Calculated properties

We ran r²SCAN on CaC2-type barium peroxide (+1.5% uniaxial strain along [110]) and found that its hole effective mass (harmonic mean over directions) is 2.786 m_e, its strain energy per atom is 1.460 meV/atom and its uniaxial tensile stress (negative in compression) is 1.831 GPa.
We ran WC on In2AlN3 [P-3m1, #164] (+2.4% uniaxial strain along [11-20]) and found that its hole effective mass (harmonic mean over directions) is 0.631 m_e.
When Mg4AlNbO8 [I-4, #82] (+3.38% shear strain between [001] and [100]) is calculated with GGA-PBE (remark: doubtful), the hole effective mass (harmonic mean over directions) is 2.961 m_e.
We ran LDA on Ga2AlBN4 [Pm, #6] (on the lattice of In2AlBN4) (remark: doubtful) and found that its hole effective mass (harmonic mean over directions) is 0.426 m_e.
We ran r²SCAN on Pb3HfTi2O9 [P4mm, #99] (remark: doubtful: it relaxed to a cell whose proportions differ from the given one's by over 8%) and found that its hole effective mass (harmonic mean over directions) is 0.543 m_e.
We ran mBJ on Lu2HfSiO7 [Cm, #8] (remark: doubtful) and found that its hole effective mass (harmonic mean over directions) is 2.574 m_e.
We ran GGA-PBE on PbGeO2 [P4mm, #99] and found that its hole effective mass (harmonic mean over directions) is 1.180 m_e.
We ran LDA on CdSSe4 [Pmn21] (+1.6% uniaxial strain along [100]) and found that its hole effective mass (harmonic mean over directions) is 0.420 m_e.
We ran r²SCAN on HfTi3O8 [Immm] (+1.5% uniaxial strain along [010]) and found that its hole effective mass (harmonic mean over directions) is 3.076 m_e.
When a sheet of ZnSnBr6 is calculated with GGA-PBE (remark: doubtful), the hole effective mass (harmonic mean over directions) is 3.190 m_e.
When Al4PAs3 [Pmm2] (+1% biaxial strain in the (001) plane) is calculated with PBEsol+D3(BJ), the hole effective mass (harmonic mean over directions) is 0.273 m_e, the strain energy per atom is 1.482 meV/atom and the mean biaxial stress (tension positive) is 1.098 GPa.
When BeY2As2Te [P-6m2] is calculated with GGA-PBE, the hole effective mass (harmonic mean over directions) is 0.304 m_e.
We ran GGA-PBE on CdZn5O6 [Cm, #8] and found that its hole effective mass (harmonic mean over directions) is 0.310 m_e.
When columbite titanium dioxide is calculated with rev-vdW-DF2, the hole effective mass (harmonic mean over directions) is 1.082 m_e. Experimentally, TiO2 (anatase, I41/amd) has a hole mass of 0.8 m_e (298 K).
When S (sulfur) [P3_221, #154] (at 4.5 GPa) is calculated with revPBE+D3, the hole effective mass (harmonic mean over directions) is 0.412 m_e.
We ran optB88-vdW on ordered K0.5Li0.5Ta0.5Nb0.5O3 [C2, #5] (on the lattice of LiAgTaNbO6) and found that its hole effective mass (harmonic mean over directions) is 1.701 m_e.
When Ba4Y2ScGaSe10 [Cm, #8] is calculated with optB88-vdW, the hole effective mass (harmonic mean over directions) is 0.492 m_e.
When HfZnO3 [R32, #155] (+2.25% uniaxial strain along [0001]) is calculated with GGA-PBEsol, the hole effective mass (harmonic mean over directions) is 1.642 m_e, the strain energy per atom is 3.238 meV/atom and the uniaxial tensile stress (negative in compression) is 4.185 GPa.
When ordered W0.75Mo0.25Se2 [Pmm2, #25] (at 6 GPa) is calculated with GFN1-xTB (tight binding), the hole effective mass (harmonic mean over directions) is 0.408 m_e.
We ran GGA-PBEsol on Al5PAs4 [R3m] (+1% biaxial strain in the (0001) plane) and found that its hole effective mass (harmonic mean over directions) is 0.285 m_e, its strain energy per atom is 2.183 meV/atom and its mean biaxial stress (tension positive) is 1.586 GPa.
When Al2NP [P-6m2, #187] is calculated with rev-vdW-DF2, the hole effective mass (harmonic mean over directions) is 1.311 m_e.
When CdMnZnS3 [Imm2] is calculated with GGA-PBEsol (remark: doubtful), the hole effective mass (harmonic mean over directions) is 2.425 m_e.
When Li2NbBiO6 [R3] (-1% biaxial strain in the (0001) plane) is calculated with GGA-PBEsol, the hole effective mass (harmonic mean over directions) is 2.094 m_e, the strain energy per atom is 2.089 meV/atom and the mean biaxial stress (tension positive) is -2.450 GPa.
We ran GGA-PBE on Ba2ScTaO6 [P4/mmm, #123] (-3.6% biaxial strain in the (001) plane) (remark: doubtful) and found that its hole effective mass (harmonic mean over directions) is 1.587 m_e.